Task: estimate the HSE06 ΔSCF on r2SCAN+rVV10 geometries result for a surface Hf atom (bonded to 6 O, and to O of the adsorbate; 1.5 Å below the adsorbate-free surface's top heavy atom; one of 2 alike) beside intact adsorbed Hf(OiPr)4 on hydroxylated (-111) face of monoclinic-phase HfO₂ bearing 2.3 terminal and 2.3 bridging OH groups per square nanometer (0.57 nm⁻² coverage) (remark: its lab check passed, but had no case like this; less sure for a transition metal in a compound).
Answer: Hf 4f7/2 binding energy shift relative to the substrate peak 0.04 eV